- second transition state (TS2) for breaking the Si-N bond of the Si3N4 model cluster Si(NHSiH3)2(NH2)-NH2 with H3PO4 in water, 3 further explicit waters, etchant at 1 mol/L, associative path; at this point: 2 H transfers: B3LYP-D4/C-PCM d(Si–N) for the bond to the leaving group 1.787 Å, magnitude of the imaginary vibrational frequency 731 1/cm